Simulation summary

r2SCAN gives Pd5Zn4In (#123) an interband ε2 (3 eV) of 7.8 and an interband ε2 (5 eV) of 7.2.
r2SCAN predicts that Zr4N (#64) has an interband ε2 (3 eV) of 12 and an interband ε2 (5 eV) of 7.4.
r2SCAN predicts that Hf6NbIn5 (#65) has an interband ε2 (3 eV) of 16 and an interband ε2 (5 eV) of 9.6.
r2SCAN gives Ta2WMo3 (#65) an interband ε2 (0.5 eV) of 27, an interband ε2 (0.75 eV) of 30, an interband ε2 (1 eV) of 28, an interband ε2 (1.25 eV) of 32, an interband ε2 (1.5 eV) of 32 and an interband ε2 (2 eV) of 19.
r2SCAN predicts that RbMo3S3 (#176) has an interband ε2 (0.5 eV) of 0.00, an interband ε2 (0.75 eV) of 0.00, an interband ε2 (1 eV) of 0.00, an interband ε2 (1.25 eV) of 0.02, an interband ε2 (1.5 eV) of 0.82 and an interband ε2 (2 eV) of 3.0.
r2SCAN gives ScTiNiSi2 (#12) an interband ε2 (0.5 eV) of 42, an interband ε2 (0.75 eV) of 40, an interband ε2 (1 eV) of 33, an interband ε2 (1.25 eV) of 20, an interband ε2 (1.5 eV) of 19 and an interband ε2 (2 eV) of 20.
r2SCAN gives Nb5GaGe2 (I4/mcm) an interband ε2 (3 eV) of 18 and an interband ε2 (5 eV) of 11.
r2SCAN gives Zr4Pt2In5 (P2/m) an interband ε2 (0.5 eV) of 63, an interband ε2 (0.75 eV) of 44, an interband ε2 (1 eV) of 33, an interband ε2 (1.25 eV) of 28, an interband ε2 (1.5 eV) of 30 and an interband ε2 (2 eV) of 24.
r2SCAN gives Ni2IrPt (#123) an interband ε2 (3 eV) of 12 and an interband ε2 (5 eV) of 5.0.
r2SCAN gives TaCoNi4 (F-43m) an interband ε2 (0.5 eV) of 107, an interband ε2 (0.75 eV) of 105, an interband ε2 (1 eV) of 62, an interband ε2 (1.25 eV) of 44, an interband ε2 (1.5 eV) of 38 and an interband ε2 (2 eV) of 22.
r²SCAN+U gives SrCaFeSnO6 (#216) an interband ε2 (0.5 eV) of 24, an interband ε2 (0.75 eV) of 7.8, an interband ε2 (1 eV) of 3.6, an interband ε2 (1.25 eV) of 5.3, an interband ε2 (1.5 eV) of 3.4 and an interband ε2 (2 eV) of 1.4.
r2SCAN predicts that TaNb2MoCo2 (#42) has an interband ε2 (3 eV) of 23 and an interband ε2 (5 eV) of 15.
r2SCAN gives ZrZnInGa (#47) an interband ε2 (3 eV) of 18 and an interband ε2 (5 eV) of 13.
r2SCAN predicts that YScInGa (#99) has an interband ε2 (3 eV) of 13 and an interband ε2 (5 eV) of 8.1.
r2SCAN predicts that Y2ScMg (#123) has an interband ε2 (3 eV) of 9.7 and an interband ε2 (5 eV) of 4.4.
r2SCAN predicts that Ti5Ni2Ge (#140) has an interband ε2 (0.5 eV) of 77, an interband ε2 (0.75 eV) of 55, an interband ε2 (1 eV) of 54, an interband ε2 (1.25 eV) of 34, an interband ε2 (1.5 eV) of 22 and an interband ε2 (2 eV) of 19.